formula  case  theory  remark  result
the gas-phase ion-pair formation e⁻ + AlCl2(dmae) → AlCl(dmae)⁺ + Cl⁻ + e⁻  dmae: 2-dimethylaminoethoxo  ωB97M-V//ωB97X-D3(BJ)  not checked against measurements  thermochemical threshold energy at 0 K 7.40 eV
(0001) surface of fluorinated α-Al2O3, 10.2 F atoms/nm²  reaction AlBr2* + F* → Al vacancy + AlFBr2(g) at a top Al atom (originally bonded to 3 F and 3 O), surface: rebuilt, cell area: 1.37 nm²  HSE06-D3(BJ)//r²SCAN+rVV10  not checked against measurements; the starting site has a lower form; the surface has many rebuilt forms, and lower ones may exist  desorption energy of the etch product 4.61 eV
4H-carborundum  F_C-V_Si complex, 4H polytype, charge -3, C1 symmetry, atom: the defect's F, with 1 Si as neighbours  HSE06 at r²SCAN's lattice  -  single-atom (Einstein) wavenumber (stiffest axis, with all other atoms held) 637 cm-1
a 5-atom Rh cluster on Ru(0001), with a quarter layer of O in hcp hollows (2×2)  -  r²SCAN+rVV10  the slab's magnetism may be an artefact; this method missed its lab check; reactions weren't searched for, so a lower one may exist  energy of a form that breaks surface bonds, relative to the lowest intact form -1.00 eV
bare GaN(10-10)  Cl atom (bonded to Ga of the surface) of the adsorbed product of the step MoO2Cl2 → MoO2Cl* + Cl*, coverage 1.01 per nm²  PBEsol ΔSCF on r²SCAN+rVV10 geometries  not checked against measurements; the product may have lower forms  core-level Cl 2p3/2 binding-energy shift (relative to Cl bonded to Mo in gaseous MoO2Cl2) -3.42 eV
Ba/W co-doped tetragonal ZrO2 (P42/nmc) with 6.25% Ba and 6.25% W on the cation sites  unstressed, disorder represented by a single Zr28Ba2W2O64 quasirandom cell  HSE06  the same calculation in r2SCAN+rVV10 missed its lab check; the tetragonal cell is distorted, and is tetragonal only on average  mean static permittivity (at fixed strain) 38.5; lowest principal static permittivity (at fixed strain) 23.6; middle principal static permittivity (at fixed strain) 42.1; highest principal static permittivity (at fixed strain) 49.9
gaseous Mo(C2Me2)(CO)4  name: (2-butyne)tetracarbonylmolybdenum  B2GP-PLYP-D3(BJ)//ωB97X-D3(BJ)  not checked against measurements  vertical ionization energy 7.61 eV; adiabatic ionization energy 7.40 eV; vertical electron affinity 0.47 eV; adiabatic electron affinity 0.78 eV; anion vertical detachment energy 1.59 eV
gaseous APTES  name: (3-aminopropyl)triethoxysilane  B2GP-PLYP-D3(BJ)//ωB97X-D3(BJ)  -  vertical ionization energy 8.84 eV; adiabatic ionization energy 7.82 eV